First-principles data

| formula | symmetry | system | theory | remark | substitution energy [eV] |
|---|---|---|---|---|---|
| orthorhombic SeS | No. 19 | Cl-on-Se substitution (Cl_Se) (site 2 of 2), site fraction 1/16 | rVV10 | - | 0.14 |
| Ti3IrRh2 | P4/mmm | Nb substituting for Ti (next to 8 Rh and 4 Ti), 1 in 12 | r2SCAN+D3(BJ) | - | 0.80 |
| tetragonal CaPb4S5 | No. 87 | Ga-on-Pb substitution (Ga_Pb), site fraction 1/12 | DFT (LDA) | - | 0.77 |
| rhombohedral AgInSe2 | No. 166 | Pt-on-In substitution (Pt_In), site fraction 1/7 | r2SCAN+rVV10+SOC | doubtful: it includes the strain energy of another functional's geometry | 0.93 |
| tetragonal Pt5SnP | No. 123 | Ni-on-Pt substitution (Ni_Pt) (11-fold site), site fraction 1/20 | DFT-PBEsol | - | -0.02 |
| tetragonal Ru3Pt2 | No. 139 | Ga-on-Pt substitution (Ga_Pt), site fraction 1/10 | DFT (r2SCAN) | - | -0.53 |
| monoclinic CaAu8Al4 | No. 12 | Si-on-Al substitution (Si_Al), site fraction 1/8 | DFT-PBEsol | - | 1.01 |
| Mg2VI6 | P-1 | Br substituting for I (next to 3 Mg), 1 in 24 | PET-OMat-S (machine-learned potential) | doubtful: it includes the strain energy of another functional's geometry | -0.63 |
| CuIrGeS4 | Imma | Al substituting for Ge, 1 in 4 | optPBE-vdW | - | -1.64 |
| InBr2 | Pnna | Ga substituting for In (4-fold site), 1 in 16 | TM | doubtful: it includes the strain energy of another functional's geometry | -0.14 |
| tetragonal CsRbNa2Se2 | No. 99 | Sr-on-Na substitution (Sr_Na), site fraction 1/8 | DFT (r2SCAN) | - | 0.47 |
| rhombohedral Te4O9 | No. 148 | Se-on-O substitution (Se_O) (site 2 of 3), site fraction 1/18 | rev-vdW-DF2 | - | 3.26 |
| Sn5Ge3Si4 | Pm | P substituting for Sn (site 5 of 5), 1 in 10 | DFT-PBEsol | - | 0.08 |
| CaMo6S8 | R-3 | P substituting for S (next to 1 Ca and 3 Mo), 1 in 16 | hybrid DFT (HSE06) | - | 1.85 |
| tetragonal ScV4Al8 | No. 139 | Ga-on-Al substitution (Ga_Al) (10-fold site), site fraction 1/16 | hybrid DFT (HSE06) | - | -0.05 |
| hexagonal Sc3Hf2Sb3 | No. 193 | Bi-on-Sb substitution (Bi_Sb), site fraction 1/12 | rSCAN | doubtful: it includes the strain energy of another functional's geometry | 0.89 |